First-principles data

formula; space group; case; functional; remark; result
ordered Ga0.5Al0.5As0.75Sb0.25; Fmm2; -; PET-MAD-S 1.6 (machine-learned potential); without LO-TO splitting; highest optical phonon frequency at Γ 358 cm^-1
ordered In0.5Ga0.5S; R3m; under uniaxial strain of -0.5% in the [0001] direction; LDA; -; "E_strain 0.062 meV atom⁻¹; uniaxial stress (tension positive) -0.196 GPa"
Zn3S2Se; I-4m2; -; r2SCAN0; -; computed band gap Eg 3.95 eV
Na2AuCoO4; Cm; (100)-plane biaxial strain: +1.5%; CHGNet 0.3.0+D3(BJ) (machine-learned potential); doubtful: it relaxed to a cell whose proportions differ from the given one's by over 8%; average volume per atom 13.7 Å³/atom